First-principles data

Q: What does RPBE//r2SCAN+rVV10 give for a neutral Te atom on Ge's site in H-passivated Ge(111) (surface supercell of 1.25 nm²) (remark: r2SCAN+rVV10 missed its lab check; includes a rearrangement of the surface)?
A: The segregation energy from the eighth atomic layer to the second atomic layer (negative if favourable) is -1.16 eV and the segregation energy E(L3) − E(L8) is -1.08 eV.